- quartz (SiO2) [#154], pair made of an O vacancy and H at an interstitial site, charge 0, spin 1/2, about C1 symmetry, nucleus: O with 2 Si at 1.62 to 1.63 Å, 1.63 Å from the atom with the most spin: HSE06 hybrid DFT (remark: this charge is never the stable one) isotropic hyperfine parameter a for ¹⁷O -53.8 MHz, oxygen-17 anisotropic hyperfine constant b, defined by A∥ = a + 2b -11.4 MHz, eQV_zz/h at the ¹⁷O nucleus -4.77 MHz, asymmetry parameter η 0.46, net unpaired spin inside the atomic Voronoi polyhedron 0.069 electrons, integrated s spin density inside the atomic PAW sphere 0.006 electrons
- monoclinic HfO2 [#14], P substituting for O, charge +2, spin 1/2, on the O site with 3 Hf at a mean 2.08 Å, about C1 symmetry, nucleus: O with 4 Hf at 2.12 to 2.28 Å, 2.77 Å from the atom with the most spin: HSE06 hybrid DFT (remark: this charge is never the stable one) isotropic hyperfine parameter a for ¹⁷O -17.8 MHz, oxygen-17 anisotropic hyperfine constant b, defined by A∥ = a + 2b -5.65 MHz, eQV_zz/h at the ¹⁷O nucleus 0.62 MHz, asymmetry parameter η 0.61, net unpaired spin inside the atomic Voronoi polyhedron 0.042 electrons, integrated s spin density inside the atomic PAW sphere 0.002 electrons